Crystal, Symmetry, Functional, Result
BaCu2As2, "I4/mmm, no. 139", r²SCAN, mean Bader charge (Ba) 1.32 e; mean Bader charge (Cu) 0.17 e; mean Bader charge (As) -0.83 e
AuIrF6, "P-1, no. 2", r²SCAN, elastic constant (C45) 0.4 GPa; elastic constant (C46) -3.3 GPa; elastic constant (C56) -8.5 GPa